r²SCAN gives Ge substituting for W in hP12-WB2 (P63/mmc) (1 in 16) a density of electronic states g(E) within roughly 0.4 eV on either side of the Fermi level of 0.291 states/eV per atom.

LDA gives neutral sulfur on the silver site in AgCuPS4 (I-4, tetragonal) (supercell of 35 atoms) a density of electronic states g(E) within roughly 0.4 eV on either side of the Fermi level of 0.496 states/eV per atom.

r²SCAN gives an isolated sheet of Sn2TeSe6 an ionization potential of 5.8 eV.

r²SCAN predicts that an antimony-on-arsenic substitution in La4Ge2As (I-42d, tetragonal) (on 1 of 4 sublattice sites) has a density of electronic states g(E) within roughly 0.4 eV on either side of the Fermi level of 0.713 states/eV per atom.

PBEsol gives CaIrB (C2/m, monoclinic) an elastic Debye temperature θD of 231.2 K.

r²SCAN predicts that a Hf2Mn3Fe(10-10) slab (P6_3/mmc, hexagonal) (t_film = 4.2 Å) has a density of electronic states g(E) within roughly 0.2 eV on either side of the Fermi level of 0.987 states/eV per atom, a degree of spin polarisation around EF of -21.45 % and a maximum spin magnetic moment on a single atom of 3.948 μB.

PBEsol predicts that ScHfZn2 (Fm-3m, cubic) has a cell volume per atom of 18 Å^3/atom.

r²SCAN gives a neutral vacant nitrogen site (site 1 of 6) in Hf3Zr4CN6 (P1, triclinic) (supercell of 28 atoms) an average nearest-neighbor outward relaxation at the defect site of 0.036 Å and a largest atomic shift in the host crystal of 0.061 Å.

LDA gives the (11-20) surface of CsBr3 (R-3m) (16.0 Å film) an ionization potential of 6.4 eV.

r2SCAN+D3(BJ) predicts that NbAsSe5 (P21/m) has a cell volume per atom of 23 Å^3/atom.

DD-PBE0 predicts that calcite-type ytterbium orthoborate (remark: 4f levels left out) has a calculated widest DOS gap near the Fermi level EF of 8.393 eV and a calculated HOMO-LUMO energy gap ΔEHL of 8.393 eV.

PBEsol predicts that a (110)-oriented slab of magnesium metagermanate (thickness ≈ 8 Å) has an electron affinity χ of 4.3 eV.

mBEEF gives a cadmium-on-tantalum substitution in tantalum monoarsenide (I4_1md, tetragonal) (dopant: Cd, 5.56%) a calculated HOMO-LUMO energy gap ΔEHL of 0.000 eV.

r²SCAN predicts that a Rb2MgZn2Se4(010) slab (C2/m, monoclinic) (t_film = 6.0 Å) has an electron affinity χ of 2.6 eV.

WC gives the (100) face of cherepanovite (rhodium monoarsenide) (t_film = 11.2 Å) a density of electronic states g(E) within roughly 0.2 eV on either side of the Fermi level of 0.674 states/eV per atom.

HSE06 gives a neutral native niobium interstitial in Hf2Nb2C3 (P-1, triclinic) (supercell size: 35 atoms, reference: pure elements) (remark: doubtful: it includes the strain energy of another functional's geometry) a ΔEf of 6.6 eV.

HISS predicts that Li substituting for Cu in TiCu3 (P63/mmc) (1 in 18) has a density of electronic states g(E) within roughly 0.4 eV on either side of the Fermi level of 0.535 states/eV per atom.

r²SCAN gives BaSrCdAs2 (Cmc2_1, orthorhombic) a hole effective mass mh* harmonically averaged over directions of 0.293 m0.

PBEsol predicts that a Ru2Ni3Cu2(11-20) slab (R-3m, rhombohedral) (t_film = 6.5 Å) has a work function φ of 4.6 eV.

LDA predicts that CsAuTe2Se (C2/c, monoclinic) has a calculated band gap of 0.7 eV.

MS1 gives Mg3Se2S (Pm) a cell volume per atom of 25 Å^3/atom.

HSE06 gives the (11-20) surface of YScPd2Ga2 (P-3m1) (4.4 Å film) (remark: doubtful: it includes the strain energy of another functional's geometry) a surface energy σ of 1.5 J m-2.

TM predicts that Br substituting for F (6-fold site) in Rb2PdF5 (P4/mmm) (1 in 20) has a density of electronic states g(E) within roughly 0.4 eV on either side of the Fermi level of 0.063 states/eV per atom.

r²SCAN gives Ge substituting for Al (next to 9 Al and 3 Mn) in Mn5Al8 (R3m) (1 in 16) (remark: doubtful) a density of electronic states g(E) within roughly 0.4 eV on either side of the Fermi level of 0.530 states/eV per atom, a degree of spin polarisation around EF of -21.94 %, a net spin magnetization integrated over the cell of 15.09 μB and a maximum spin magnetic moment on a single atom of 2.482 μB.